Formula, Symmetry, System, Functional, Result
HgZnSe2, Pmn21, at 300 K, r2SCAN+rVV10, wavenumber below which vibrational modes carry 50% of the heat current 48 cm^-1; wavenumber below which vibrational modes carry 90% of the heat current 101 cm^-1
C6H6CaCl2N2O, No. 7, electrons in the conduction band, HSE06 + spin-orbit coupling, maximum S²σ/τ at 300 K 5.6 ×10¹⁰ W/(m K² s); maximum S²σ/τ at 600 K 7.8 ×10¹⁰ W/(m K² s); maximum S²σ/τ at 900 K 8.1 ×10¹⁰ W/(m K² s)